First-principles data

## In4Ga3BP8 (space group P2), neutral P vacancy (site 3 of 4), 32-atom cell, from the pure elements
r2SCAN+D3(BJ)-ATM results
formation energy: 2.4 eV

## InGa2Al5As8 (space group Cm), neutral Al vacancy (site 2 of 5), 32-atom cell
MGGAC results
remark: doubtful: the moment doesn't fit the electron count, so bands are partly filled on this k-mesh
calculated widest gap near the Fermi level: 1.436 eV
calculated gap between filled and empty levels: 0.000 eV

## C2 Si1 Ti3 (space group P63/mmc), Lu_Ti (6-fold site), substituted fraction x = 1/24
r2SCAN results
density of states within about 0.4 eV of the Fermi level: 0.298 states/eV per atom

## Cd3 Mg1 S6 Zn2 (space group P31m), (10-10) face, 12.0 Å thin film
EV93 results
ionization potential: 5.9 eV

## wolframite-type GaTaO4 (space group P2/c), Pd substituting for Ta, 1 in 4
PET-OMat-S (machine-learned potential) results
substitution energy: 10.0 eV

## Cr3 W1 (space group P4/mmm), B_i^{×}, 32-atom simulation cell
r2SCAN results
remark: doubtful
largest shift of a host atom: 0.392 Å

## Pt9AuCu2 (space group P4/mmm), neutral Au vacancy, 48-atom cell, from the pure elements
PBEsol results
formation energy: 0.9 eV

## Cu3 O1 S4 Sr2 (space group Imm2)
r2SCAN results
formation energy: -1.1 eV/atom